| crystal | symmetry | case | functional | remark | hole mass (harmonic mean over directions) [m_e] |
|---|---|---|---|---|---|
| Sb2SSeTe | C2/m | isolated sheet, 2 layers | rVV10 | doubtful: the gap is so narrow that the bands may be inverted | 0.258 |
| Cd2HgZn3Te6 | P31m | - | TASK | - | 0.302 |